With PBEsol on HSE06 geometries, we obtain for a nearest-neighbor Pt(Si)–B(Si) pair in Si (charge 0, spin 1/2, about C3v symmetry, nucleus: Si with 4 Si at 2.35 to 2.37 Å, 6.14 Å from the atom with the most spin, mean of 3 alike) (remark: the isotropic part lacks core polarization) a ²⁹Si a_iso of -19.9 MHz and an anisotropic HF interaction constant b for ²⁹Si (defined by A∥ = a + 2b) of -4.29 MHz.
With r2SCAN on HSE06 geometries, we obtain for a nearest-neighbor O(i)–Al(Si) pair in 4H-CSi (4H polytype, charge 0, spin 1/2, on the quasi-cubic site of Si, about Cs symmetry, nucleus: Si with 4 C at 1.87 to 1.89 Å, 4.48 Å from the atom with the most spin, mean of 2 alike) (remark: the isotropic part lacks core polarization) a ²⁹Si a_iso of -11.6 MHz and an anisotropic HF interaction constant b for ²⁹Si (defined by A∥ = a + 2b) of -1.54 MHz.
Calculations on interstitial Ta in beta-Si3N4 (space group P63/m) (charge +1, spin 1, about S6 symmetry, nucleus: Si with 4 N at 1.72 to 1.76 Å, 3.48 Å from the atom with the most spin, mean of 6 alike) with DD-PBE0 on HSE06 geometries (remark: the isotropic part lacks core polarization) yield a ²⁹Si a_iso of -6.95 MHz and an anisotropic HF interaction constant b for ²⁹Si (defined by A∥ = a + 2b) of -0.42 MHz.
Calculations on the Tc(Si) defect in quartz (O2Si) (space group P3221) (charge +2, spin 1/2, about C2 symmetry, nucleus: Si with 4 O at 1.58 to 1.73 Å, 3.26 Å from the atom with the most spin, mean of 2 alike) with r2SCAN on HSE06 geometries (remark: the isotropic part lacks core polarization) yield a ²⁹Si a_iso of -11.2 MHz and an anisotropic HF interaction constant b for ²⁹Si (defined by A∥ = a + 2b) of -1.48 MHz.